Simulation summary

cation-codoped polar orthorhombic HfO2 containing Mg (3.12% of cation sites) and Nb (6.25% of cation sites) (σ = 0, single SQS configuration, Hf29Nb2MgO64) was studied in r2SCAN+rVV10, where its Q_Bader(Nb), mean equals 2.88 e, its Q_Bader(Hf), mean equals 2.73 e, its Q_Bader(Mg), mean equals 1.78 e and its Q_Bader(O), mean equals -1.35 e.
Within r2SCAN+rVV10, polar orthorhombic (Pca21) HfO2 with Mg on 6.25% of the cation sites and Nb on 12.5% of the cation sites (stress-free, one quasi-random Hf26Nb4Mg2O64 cell) is found to have a Q_Bader(Nb), mean of 2.88 e, a Q_Bader(Hf), mean of 2.73 e, a Q_Bader(Mg), mean of 1.77 e and a Q_Bader(O), mean of -1.34 e.
polar orthorhombic (Pca21) ZrO2 with Sr on 3.12% of the cation sites and Nb on 6.25% of the cation sites (stress-free, one quasi-random Zr29Nb2SrO64 cell) was studied in r2SCAN+rVV10, where its Q_Bader(Nb), mean equals 2.88 e, its Q_Bader(Zr), mean equals 2.69 e, its Q_Bader(Sr), mean equals 1.59 e and its Q_Bader(O), mean equals -1.33 e.